DFT results

* C30H18 (C2/c), 2 GPa: r2SCAN+D3(BJ) effective mass of electrons 0.94 m0
* zirconium titanate (ZrTiO4) (P-421m), uniaxial [001] strain of -1%: LDA (remark: doubtful) effective mass of electrons 1.10 m0